Calculated properties

At the rev-vdW-DF2 level, atomic Cl adsorbed on Si-terminated C54-TiSi2(111) precovered with 1.7 C6H6 per nm² (1.82 nm² cell) shows a shortest bond from adsorbate Cl to surface Si of 2.26 Å and a shortest bond from adsorbate Cl to surface Ti of 2.77 Å.
At the rev-vdW-DF2 level, atomic Cl adsorbed on Ru/Si-terminated CsCl-type RuSi(110) precovered with 3.1 PF3 per nm² (supercell area of 0.97 nm²) shows a shortest bond from adsorbate Cl to surface Si of 2.34 Å and a shortest bond from adsorbate Cl to surface Ru of 2.58 Å.
According to rev-vdW-DF2, atomic Cl adsorbed on Si-terminated CoSi2(111) precovered with 9.9 Cl per nm² (1.12 nm² cell) (remark: the surface itself rearranges; the layer rearranges into a lower form than its reference; the layer has a lower arrangement that the search missed; may include a further rebuilding of the surface) has a shortest bond from adsorbate Cl to surface Si of 2.10 Å.